Relaxed structures from a DFT study of RuCp2 adsorbed on fluorinated rutile GeO2(110), with 5.6 terminal F and 5.6 bridging F per nm²

They can include metastable forms and reference structures, such as a clean host or a free molecule. Learned potentials proposed many of the starting structures, and made any amorphous part.

A slab (C10F24Ge48H10O84Ru), relaxed in r2SCAN+rVV10 with the first 78 atoms held:
177
Lattice="10.6193 0 0 3.3333 10.0826 0 0 0 34" pbc="T T F"
F 0.001 0 5
F 2.326 1.68 5
F 4.652 3.361 5
F 6.977 5.042 5
F 9.302 6.722 5
F 11.627 8.402 5
F 6.473 0.841 5.663
F 8.798 2.521 5.663
F 11.123 4.201 5.662
F 2.83 5.882 5.662
F 5.155 7.562 5.662
F 7.481 9.243 5.663
Ge 0 0.001 6.717
Ge 2.326 1.681 6.717
Ge 4.651 3.361 6.717
Ge 6.977 5.042 6.717
Ge 9.302 6.722 6.717
Ge 11.627 8.403 6.717
O 8.725 0.173 6.83
O 4.22 1.508 6.831
O 11.05 1.853 6.83
O 6.546 3.189 6.831
O 2.756 3.534 6.83
O 8.871 4.869 6.831
O 5.082 5.214 6.83
O 11.197 6.55 6.83
O 7.407 6.895 6.83
O 2.903 8.23 6.83
O 9.733 8.575 6.83
O 5.228 9.91 6.83
Ge 5.31 0.001 6.934
Ge 7.635 1.681 6.933
Ge 9.961 3.361 6.933
Ge 1.667 5.042 6.933
Ge 3.992 6.722 6.933
Ge 6.318 8.403 6.933
O 6.473 0.841 8.081
O 8.798 2.521 8.082
O 11.123 4.201 8.081
O 2.829 5.882 8.081
O 5.155 7.562 8.081
O 7.48 9.243 8.081
O 0.001 0 8.687
O 2.326 1.681 8.687
O 4.651 3.361 8.687
O 6.977 5.042 8.687
O 9.302 6.722 8.687
O 11.628 8.402 8.687
Ge 1.163 0.841 9.883
Ge 3.489 2.521 9.883
Ge 5.814 4.201 9.883
Ge 8.139 5.882 9.883
Ge 10.465 7.562 9.883
Ge 12.79 9.243 9.883
O 8.341 0.704 9.957
Ge 6.473 0.841 10.008
O 4.604 0.977 9.957
O 10.666 2.385 9.957
Ge 8.798 2.521 10.009
O 6.93 2.657 9.957
O 2.373 4.065 9.957
Ge 11.123 4.201 10.009
O 9.255 4.338 9.958
O 4.698 5.745 9.957
Ge 2.83 5.882 10.008
O 11.581 6.018 9.957
O 7.023 7.426 9.957
Ge 5.155 7.562 10.008
O 3.287 7.699 9.958
O 9.349 9.106 9.957
Ge 7.481 9.243 10.008
O 5.612 9.379 9.957
O 0 0.001 11.112
O 2.326 1.681 11.112
O 4.651 3.361 11.112
O 6.976 5.042 11.112
O 9.302 6.722 11.112
O 11.627 8.403 11.112
O 6.473 0.841 11.89
O 8.798 2.521 11.891
O 11.124 4.201 11.891
O 2.83 5.882 11.891
O 5.155 7.562 11.891
O 7.481 9.243 11.89
Ge 0 0 12.981
O 8.751 0.137 13.047
O 4.195 1.545 13.048
Ge 2.327 1.681 12.983
O 11.077 1.817 13.047
O 6.52 3.225 13.048
Ge 4.652 3.362 12.984
O 2.784 3.498 13.048
O 8.845 4.905 13.048
Ge 6.977 5.042 12.985
O 5.109 5.178 13.048
O 11.17 6.585 13.047
Ge 9.302 6.721 12.984
O 7.433 6.858 13.048
O 2.876 8.266 13.047
Ge 11.627 8.402 12.983
O 9.758 8.538 13.048
O 5.202 9.947 13.047
Ge 5.31 0 13.114
Ge 7.636 1.681 13.114
Ge 9.961 3.361 13.114
Ge 1.667 5.042 13.114
Ge 3.993 6.723 13.114
Ge 6.318 8.403 13.114
O 6.473 0.841 14.319
O 8.799 2.52 14.32
O 11.124 4.201 14.319
O 2.83 5.882 14.319
O 5.155 7.563 14.319
O 7.48 9.243 14.319
O 0.001 0 14.917
O 2.329 1.683 14.919
O 4.655 3.363 14.923
O 6.977 5.041 14.926
O 9.3 6.72 14.924
O 11.625 8.401 14.919
Ge 1.164 0.841 16.055
Ge 3.492 2.523 16.063
Ge 5.815 4.202 16.069
Ge 8.139 5.881 16.069
Ge 10.462 7.56 16.063
Ge 12.79 9.242 16.055
O 8.368 0.666 16.183
O 4.581 1.014 16.184
O 10.695 2.348 16.182
O 6.907 2.692 16.189
O 2.4 4.031 16.184
O 9.23 4.371 16.189
O 4.724 5.713 16.188
O 11.554 6.053 16.184
O 7.047 7.391 16.189
O 3.259 7.736 16.183
O 9.373 9.07 16.184
O 5.586 9.418 16.182
Ge 6.473 0.84 16.276
Ge 8.8 2.52 16.278
Ge 11.124 4.202 16.275
Ge 2.83 5.881 16.276
Ge 5.155 7.564 16.278
Ge 7.482 9.243 16.275
F 0.001 0.001 17.34
F 2.329 1.683 17.34
F 4.654 3.363 17.347
F 9.3 6.72 17.347
F 11.625 8.4 17.34
F 6.977 5.042 17.35
F 6.482 0.833 18.005
F 8.813 2.501 18.008
F 11.128 4.192 18.005
F 2.827 5.892 18.005
F 5.141 7.582 18.008
F 7.473 9.25 18.005
H 8.464 0.125 19.28
H 11.295 2.176 19.309
H 2.795 7.996 19.276
H 5.626 10.05 19.327
C 12.991 8.496 20.135
C 12.147 9.65 20.137
C 1.923 0.514 20.182
C 1.078 1.668 20.173
Ru 0.048 0.036 21.178
C 2.196 0.179 21.544
C 0.83 2.044 21.528
C 13.209 8.107 21.492
C 11.845 9.972 21.496
H 7.899 0.715 21.823
H 10.84 2.875 21.847
H 3.191 7.273 21.817
H 6.135 9.434 21.878
C 12.501 9.02 22.334
C 1.52 1.124 22.377
H 12.475 8.998 23.412
H 1.523 1.136 23.456

A slab (C10F24Ge48H10O84Ru), relaxed in r2SCAN+rVV10 with the first 78 atoms held:
177
Lattice="10.6193 0 0 3.3333 10.0826 0 0 0 34" pbc="T T F"
F 0.001 0 5
F 2.326 1.68 5
F 4.652 3.361 5
F 6.977 5.042 5
F 9.302 6.722 5
F 11.627 8.402 5
F 6.473 0.841 5.663
F 8.798 2.521 5.663
F 11.123 4.201 5.662
F 2.83 5.882 5.662
F 5.155 7.562 5.662
F 7.481 9.243 5.663
Ge 0 0.001 6.717
Ge 2.326 1.681 6.717
Ge 4.651 3.361 6.717
Ge 6.977 5.042 6.717
Ge 9.302 6.722 6.717
Ge 11.627 8.403 6.717
O 8.725 0.173 6.83
O 4.22 1.508 6.831
O 11.05 1.853 6.83
O 6.546 3.189 6.831
O 2.756 3.534 6.83
O 8.871 4.869 6.831
O 5.082 5.214 6.83
O 11.197 6.55 6.83
O 7.407 6.895 6.83
O 2.903 8.23 6.83
O 9.733 8.575 6.83
O 5.228 9.91 6.83
Ge 5.31 0.001 6.934
Ge 7.635 1.681 6.933
Ge 9.961 3.361 6.933
Ge 1.667 5.042 6.933
Ge 3.992 6.722 6.933
Ge 6.318 8.403 6.933
O 6.473 0.841 8.081
O 8.798 2.521 8.082
O 11.123 4.201 8.081
O 2.829 5.882 8.081
O 5.155 7.562 8.081
O 7.48 9.243 8.081
O 0.001 0 8.687
O 2.326 1.681 8.687
O 4.651 3.361 8.687
O 6.977 5.042 8.687
O 9.302 6.722 8.687
O 11.628 8.402 8.687
Ge 1.163 0.841 9.883
Ge 3.489 2.521 9.883
Ge 5.814 4.201 9.883
Ge 8.139 5.882 9.883
Ge 10.465 7.562 9.883
Ge 12.79 9.243 9.883
O 8.341 0.704 9.957
Ge 6.473 0.841 10.008
O 4.604 0.977 9.957
O 10.666 2.385 9.957
Ge 8.798 2.521 10.009
O 6.93 2.657 9.957
O 2.373 4.065 9.957
Ge 11.123 4.201 10.009
O 9.255 4.338 9.958
O 4.698 5.745 9.957
Ge 2.83 5.882 10.008
O 11.581 6.018 9.957
O 7.023 7.426 9.957
Ge 5.155 7.562 10.008
O 3.287 7.699 9.958
O 9.349 9.106 9.957
Ge 7.481 9.243 10.008
O 5.612 9.379 9.957
O 0 0.001 11.112
O 2.326 1.681 11.112
O 4.651 3.361 11.112
O 6.976 5.042 11.112
O 9.302 6.722 11.112
O 11.627 8.403 11.112
O 6.473 0.841 11.892
O 8.798 2.521 11.892
O 11.123 4.201 11.892
O 2.83 5.882 11.892
O 5.155 7.562 11.892
O 7.481 9.242 11.892
Ge 0 0.001 12.984
O 4.193 1.544 13.05
Ge 2.325 1.68 12.983
O 6.519 3.225 13.049
Ge 4.65 3.361 12.982
O 2.782 3.497 13.05
O 8.845 4.906 13.049
Ge 6.977 5.042 12.98
O 5.108 5.178 13.049
O 11.172 6.586 13.049
Ge 9.303 6.723 12.982
O 7.434 6.858 13.049
Ge 11.628 8.403 12.983
O 9.76 8.54 13.05
Ge 5.31 0 13.114
O 8.752 0.137 13.05
Ge 7.635 1.681 13.114
O 11.076 1.817 13.05
Ge 9.96 3.361 13.115
Ge 1.667 5.042 13.114
Ge 3.993 6.722 13.114
O 2.877 8.267 13.05
Ge 6.318 8.402 13.114
O 5.202 9.946 13.05
O 6.473 0.841 14.321
O 8.798 2.522 14.322
O 11.123 4.202 14.321
O 2.83 5.882 14.321
O 5.156 7.562 14.322
O 7.481 9.242 14.321
O 0.001 0 14.928
O 2.322 1.678 14.926
O 4.648 3.359 14.921
O 6.977 5.042 14.918
O 9.306 6.724 14.92
O 11.631 8.405 14.926
Ge 1.162 0.84 16.07
Ge 3.485 2.518 16.064
Ge 5.813 4.201 16.053
Ge 8.141 5.883 16.053
Ge 10.469 7.565 16.063
Ge 12.792 9.244 16.07
O 8.367 0.672 16.194
O 4.577 1.011 16.188
O 10.689 2.35 16.194
O 6.901 2.695 16.186
O 2.397 4.028 16.188
O 9.229 4.377 16.186
O 4.725 5.706 16.186
O 11.557 6.055 16.188
O 7.053 7.388 16.185
O 3.264 7.733 16.194
O 9.377 9.072 16.188
O 5.587 9.411 16.194
Ge 6.472 0.84 16.276
Ge 8.797 2.523 16.278
Ge 11.124 4.202 16.276
Ge 2.829 5.881 16.276
Ge 5.157 7.561 16.278
Ge 7.481 9.243 16.276
F 4.648 3.359 17.343
F 6.977 5.042 17.344
F 9.306 6.725 17.343
F 0.001 0 17.355
F 2.324 1.679 17.351
F 11.63 8.404 17.351
F 6.468 0.854 18.008
F 8.781 2.546 18.012
F 11.114 4.21 18.008
F 2.841 5.873 18.008
F 5.173 7.538 18.012
F 7.486 9.23 18.008
H 6.393 2.93 19.267
H 9.222 4.975 19.285
H 4.785 5.15 19.272
H 7.616 7.195 19.288
C 5.973 3.433 20.126
C 5.135 4.592 20.128
C 8.867 5.526 20.144
C 8.029 6.685 20.146
Ru 6.998 5.055 21.162
C 6.196 3.047 21.483
C 4.84 4.919 21.487
C 9.153 5.187 21.502
C 7.798 7.06 21.504
H 6.795 2.211 21.806
H 9.757 4.354 21.826
H 4.234 5.749 21.814
H 7.197 7.893 21.831
C 5.496 3.965 22.324
C 8.492 6.134 22.343
H 5.478 3.949 23.403
H 8.504 6.141 23.422

A slab (C10F24Ge48H10O84Ru), relaxed in r2SCAN+rVV10 with the first 78 atoms held:
177
Lattice="10.6193 0 0 3.3333 10.0826 0 0 0 34" pbc="T T F"
F 0.001 0 5
F 2.326 1.68 5
F 4.652 3.361 5
F 6.977 5.042 5
F 9.302 6.722 5
F 11.627 8.402 5
F 6.473 0.841 5.663
F 8.798 2.521 5.663
F 11.123 4.201 5.662
F 2.83 5.882 5.662
F 5.155 7.562 5.662
F 7.481 9.243 5.663
Ge 0 0.001 6.717
Ge 2.326 1.681 6.717
Ge 4.651 3.361 6.717
Ge 6.977 5.042 6.717
Ge 9.302 6.722 6.717
Ge 11.627 8.403 6.717
O 8.725 0.173 6.83
O 4.22 1.508 6.831
O 11.05 1.853 6.83
O 6.546 3.189 6.831
O 2.756 3.534 6.83
O 8.871 4.869 6.831
O 5.082 5.214 6.83
O 11.197 6.55 6.83
O 7.407 6.895 6.83
O 2.903 8.23 6.83
O 9.733 8.575 6.83
O 5.228 9.91 6.83
Ge 5.31 0.001 6.934
Ge 7.635 1.681 6.933
Ge 9.961 3.361 6.933
Ge 1.667 5.042 6.933
Ge 3.992 6.722 6.933
Ge 6.318 8.403 6.933
O 6.473 0.841 8.081
O 8.798 2.521 8.082
O 11.123 4.201 8.081
O 2.829 5.882 8.081
O 5.155 7.562 8.081
O 7.48 9.243 8.081
O 0.001 0 8.687
O 2.326 1.681 8.687
O 4.651 3.361 8.687
O 6.977 5.042 8.687
O 9.302 6.722 8.687
O 11.628 8.402 8.687
Ge 1.163 0.841 9.883
Ge 3.489 2.521 9.883
Ge 5.814 4.201 9.883
Ge 8.139 5.882 9.883
Ge 10.465 7.562 9.883
Ge 12.79 9.243 9.883
O 8.341 0.704 9.957
Ge 6.473 0.841 10.008
O 4.604 0.977 9.957
O 10.666 2.385 9.957
Ge 8.798 2.521 10.009
O 6.93 2.657 9.957
O 2.373 4.065 9.957
Ge 11.123 4.201 10.009
O 9.255 4.338 9.958
O 4.698 5.745 9.957
Ge 2.83 5.882 10.008
O 11.581 6.018 9.957
O 7.023 7.426 9.957
Ge 5.155 7.562 10.008
O 3.287 7.699 9.958
O 9.349 9.106 9.957
Ge 7.481 9.243 10.008
O 5.612 9.379 9.957
O 0 0.001 11.112
O 2.326 1.681 11.112
O 4.651 3.361 11.112
O 6.976 5.042 11.112
O 9.302 6.722 11.112
O 11.627 8.403 11.112
O 6.472 0.84 11.891
O 8.798 2.521 11.892
O 11.124 4.202 11.891
O 2.829 5.881 11.891
O 5.156 7.561 11.891
O 7.481 9.243 11.891
Ge 0 0 12.983
O 8.751 0.137 13.049
O 4.194 1.544 13.049
Ge 2.326 1.681 12.984
O 11.077 1.817 13.049
O 6.519 3.225 13.05
Ge 4.651 3.361 12.983
O 2.783 3.497 13.049
O 8.845 4.905 13.05
Ge 6.976 5.041 12.982
O 11.171 6.585 13.049
Ge 9.303 6.722 12.983
O 2.876 8.266 13.049
Ge 11.627 8.402 12.984
O 9.759 8.539 13.049
O 5.202 9.946 13.049
Ge 5.31 0 13.115
Ge 7.634 1.679 13.112
Ge 9.963 3.362 13.112
Ge 1.667 5.041 13.116
O 5.108 5.177 13.05
Ge 3.991 6.721 13.112
O 7.434 6.858 13.05
Ge 6.319 8.403 13.111
O 6.471 0.841 14.321
O 8.798 2.521 14.317
O 11.123 4.203 14.321
O 2.83 5.88 14.321
O 5.155 7.562 14.317
O 7.482 9.242 14.321
O 0 0 14.923
O 2.327 1.681 14.924
O 4.649 3.359 14.926
O 6.977 5.041 14.924
O 9.304 6.723 14.926
O 11.626 8.401 14.924
Ge 1.163 0.84 16.064
Ge 3.487 2.52 16.068
Ge 5.814 4.201 16.062
Ge 8.14 5.882 16.062
Ge 10.466 7.563 16.068
Ge 12.79 9.242 16.064
O 8.365 0.666 16.18
O 4.578 1.011 16.193
O 10.694 2.35 16.18
O 6.904 2.694 16.185
O 2.397 4.029 16.193
O 9.228 4.373 16.186
O 4.725 5.709 16.185
O 11.556 6.053 16.194
O 7.049 7.388 16.185
O 3.258 7.732 16.18
O 9.375 9.071 16.192
O 5.589 9.416 16.18
Ge 6.473 0.841 16.279
Ge 8.8 2.518 16.258
Ge 11.123 4.201 16.279
Ge 2.83 5.881 16.279
Ge 5.153 7.565 16.259
Ge 7.481 9.242 16.279
F 0 0 17.346
F 2.325 1.68 17.35
F 4.655 3.364 17.354
F 6.976 5.041 17.354
F 9.298 6.719 17.354
F 11.628 8.403 17.35
F 6.474 0.855 18.011
F 8.807 2.508 17.988
F 11.109 4.204 18.012
F 2.845 5.877 18.011
F 5.146 7.574 17.988
F 7.48 9.226 18.011
H 4.816 5.725 19.622
H 7.001 7.3 19.614
H 7.014 2.675 19.675
H 9.196 4.25 19.662
C 7.501 3.086 20.546
C 8.659 3.922 20.539
C 5.348 6.074 20.494
C 6.506 6.909 20.49
Ru 6.998 5.01 21.475
C 6.876 7.159 21.845
C 7.119 2.872 21.904
C 8.993 4.226 21.893
C 4.999 5.807 21.852
H 6.279 2.283 22.239
H 9.819 4.841 22.217
H 4.17 5.203 22.184
H 7.713 7.756 22.171
C 8.042 3.575 22.739
C 5.943 6.48 22.689
H 8.018 3.618 23.817
H 5.956 6.467 23.768
